- gaseous Ge(hmds)(OH), name: (bis(trimethylsilyl)amido)(hydroxo)germanium: binary-encounter-Bethe (BEB) theory on G0W0 levels//ωB97X-D3(BJ) (remark: not checked against measurements) electron-impact TICS at 10 eV 0.266 Å², electron-impact TICS at 12 eV 1.47 Å², electron-impact TICS at 15 eV 5.21 Å², electron-impact TICS at 20 eV 13.4 Å², electron-impact TICS at 30 eV 24.5 Å², electron-impact TICS at 50 eV 32.9 Å²
- wurtzite GaN co-doped with Zn (12.5% of cation sites) and Sn (12.5% of cation sites), stress-free, single Ga36Zn6Sn6N48 special quasirandom structure, collective polarization reversal through the hexagonal-BN-like intermediate: HSE06 on r²SCAN+rVV10 geometries (remark: not checked against measurements) energy barrier to polarisation reversal, ΔEb 402.1 meV per formula unit
- corundum (Al2O3), Ni interstitial, uncharged defects at 1E20/cm3, mean over crystal directions: PBEsol (partly with r²SCAN force constants) + T-matrix and Boltzmann transport (remark: the same calculation in r2SCAN missed its lab check) phononic thermal conductivity kph at 200 K 35.5 W/mK, phononic thermal conductivity kph at 400 K 18.6 W/mK, phononic thermal conductivity kph at 600 K 13.1 W/mK
- bare RuO2(110), ordered monolayer of the sulfonic acid C6H6O3S (R-SO3H → RSO3* + H*, R = phenyl, H* on a surface anion), 2.55 molecules per nm², 1 per cell: optB88-vdW on rev-vdW-DF2 geometries (remark: this kind of calculation missed its lab check; r2SCAN+rVV10's magnetism here may be an artefact; such changes were mostly too negative; noisy by about 0.05 eV; without spin, though the layer may be magnetic) work function change upon coating -0.63 eV
- hydroxylated bixbyite In2O3(111) with 3.4 bridging OH/nm², reaction O-H* + GaCl3 → O-GaCl2* + HCl (first ligand exchange), surface cell area 1.78 nm²: r²SCAN+rVV10 ΔZPE_ads before reaction 0.05 eV
- ZnTe [F-43m], under (111)[11-2] shear, all other stress components relaxed: r2SCAN meta-GGA small-strain shear modulus 20 GPa
- gas-phase dissociative electron attachment e⁻ + Nb(NtBu)(OH) → Nb(OH)⁻ + NtBu: CCSD(T)//ωB97X-D3(BJ) (remark: not checked against measurements; a ground state's spin is unsure) thermodynamic threshold energy at 0 K 4.77 eV
- neutral aqueous hydrolysis of Si(OH)3–OSi(OH)3 (a cluster mimicking SiO2) at the Si–O bond, associative pathway in pure water, 6 extra explicit H2O: ωB97M-V/SMD//B3LYP-D4 (remark: this method missed its lab check) gas-phase electronic component of the free-energy barrier at 25 °C 46.2 kJ mol⁻¹, continuum solvation correction ΔΔG_solv to the free-energy barrier at 25 °C 14.9 kJ mol⁻¹, contribution of the zero-point energy change to the free energy of activation at 25 °C 7.0 kJ mol⁻¹, thermal contribution to the activation enthalpy (excluding zero-point energy) at 25 °C -6.3 kJ mol⁻¹, −TΔS contribution to ΔG‡ at 25 °C 15.0 kJ mol⁻¹